formula  case  method  remark  result
cyclo[CH2CH2CH2CH2CH] adsorbed on Al/Cu-terminated η2-CuAl(001) (axes b < c < a)  -  rev-vdW-DF2  this method missed its lab check  ΔE_f [CH4(g)/H2(g) reference] 3.15 eV
atomic H adsorbed on Al-terminated RuAl(100) precovered with 3.1 (Cp) per nm²  A = 1.61 nm²  r²SCAN+rVV10//rev-vdW-DF2  the same calculation in rev-vdW-DF2 missed its lab check on clean surfaces  formation energy referenced to gas-phase H2 -0.24 eV
CH3CHI adsorbed on the Mo(110) surface precovered with 3.6 × 10^14 PF3/cm²  A = 1.12 nm²  rev-vdW-DF2  this method missed its lab check on clean surfaces  reaction energy to form it from the gases CH4, HI and H2 1.90 eV
Sc(cyclo[CCHCHCHCH])(Me-amd)Cp adsorbed on Sc/Si-terminated ScSi(010) (axes c < a < b)  Me-amd: N,N'-dimethylacetamidinate  RPBE//rev-vdW-DF2  the same calculation in rev-vdW-DF2 missed its lab check; an adsorbate's ring lies on the surface, and has nearly left its metal  formation energy w.r.t. Sc(s) + CH4(g) + NH3(g) + H2(g) 15.13 eV
amorphous gallium zinc oxide (Ga:Zn = 2:1 in atomic ratio) with interstitial fluorine  site where it relaxes to a fluoride ion in the -1 charge state, F coordinated to Zn (1.97 Å) and Ga (2.09 Å), Fermi level at the CBM, relative to ½F2  r2SCAN  a learned potential made the glass; not checked against measurements; one site in one model; includes a lasting rearrangement of the glass  defect formation energy E^f[X^q] for q = -1 -3.55 eV
Cl on O's site in amorphous In-Ga-Zn oxide (In:Ga:Zn = 5:1:3)  at an O site originally bonded to Zn at 1.99 Å, In at 2.08 Å, Zn at 2.12 Å, In at 2.19 Å, Fermi level at the conduction band minimum, against ½Cl2 and ½O2  HISS  a learned potential made the glass; not checked against measurements; one site in one model; may include the glass's own relaxation  defect formation energy E^f[X^q] for q = +1 1.45 eV
CH3O adsorbate on Ir(211) with an existing adlayer of 1.6 C5H4Me per nm²  A = 1.82 nm²  optB88-vdW//rev-vdW-DF2  the same calculation in rev-vdW-DF2 missed its lab check on clean surfaces  reaction energy to form it from the gases CH4, H2O and H2 0.30 eV
interstitial O atom in the vicinity of the a-HfO2/a-Al2O3 interface  1.9 Å into the amorphous Al2O3 from interface 1, bonded to 1 Al + 2 Hf at charge +2, bonded to 2 Al + 1 Hf at charge -2, Fermi level at the VBM of amorphous HfO2, against O2 molecules  HISS  one site in one model; not checked against measurements  E^f (q = 0) 0.18 eV
HCO adsorbed on the Rh(111) surface precovered with 3.0 × 10^14 PF3/cm²  A = 1.01 nm²  rev-vdW-DF2  this method missed its lab check on clean surfaces  reaction energy to form it from the gases CH4, H2O and H2 1.19 eV
chlorine substituting for oxygen in amorphous indium gallium oxide with In:Ga = 1:5  at an O site with original Ga–O bond lengths of 1.87, 1.91 and 1.92 Å, E_F at the CBM, referenced to ½Cl2 and ½O2  HSE06 (relaxed in HSE06)  a learned potential made the glass; not checked against measurements; one site in one model; includes a lasting rearrangement of the glass  defect formation energy E^f[X^q] for q = +1 2.15 eV
amorphous indium gallium zinc oxide (In:Ga:Zn = 1:3:6 in atomic ratio) with interstitial chlorine  where at net charge -1 it sits as a chloride ion forming a 2.55 Å Cl–In bond plus 2.58 Å and 2.64 Å Cl–Zn bonds, electron chemical potential at the CBM, referred to (1/2)Cl2  r2SCAN  a learned potential made the glass; not checked against measurements; one site in one model  defect formation energy E^f[X^q] for q = -1 -1.52 eV
In_Hf defect near the interface between amorphous HfO2 and the amorphous In2O3 beneath it  site 0.4 Å deep on the a-HfO2 side of interface 1, coordinated by 6 O, E_F = E_VBM(a-In2O3), μ_In from tetragonal In and μ_Hf from hcp Hf  HSE06  one site in one model; not converged with the cell's size; a hybrid's energy for a metal is a doubtful reference; not checked against measurements  E^f (q = -1) 8.52 eV
Si vacancy near the interface of nitrided SiO2 on Si0.75Ge0.25(110) strained to Si  2.7 Å into Si0.75Ge0.25 from interface 1, site bonded to 2 Ge + 2 Si, E_F at the Si0.75Ge0.25 VBM, against Si  HISS  one site in one model; not checked against measurements  E^f (q = -1) 4.36 eV; E^f (q = -2) 5.58 eV
F_O defect in amorphous InGaZnO4 with a low mass density of 5.24 g cm⁻³  on a fourfold O site with Zn (1.99, 2.00 Å) and In (2.05, 2.16 Å) neighbors in the pristine host, Fermi energy at the conduction band edge, with respect to ½F2 and ½O2  DD-PBE0  a learned potential made the glass; not checked against measurements; one site in one model; includes a lasting rearrangement of the glass  defect formation energy E^f[X^q] for q = +1 -0.46 eV
C2H5 adsorbed on Ru(0001) precovered with 1.9 (Cp) per nm²  1.59 nm² cell  RPBE//rev-vdW-DF2  the same calculation in rev-vdW-DF2 missed its lab check on clean surfaces  ΔE_f [CH4(g)/H2(g) reference] 1.98 eV
vacancy on the Si site near the interface of HfO2/SiO2 on Si0.5Ge0.5(001) pseudomorphic to Si  7.4 Å into the Si0.5Ge0.5 from interface 1, the upper (001) face of Si0.5Ge0.5 against SiO2, at a site bonded to 4 Si, Fermi level at the VBM of Si0.5Ge0.5, against Si  HISS  one site in one model; the defect moves or rebonds away from this site; its rebonding leaves an atom further out short of a bond; not converged with the cell's size; not checked against measurements  E^f (q = +1) 3.32 eV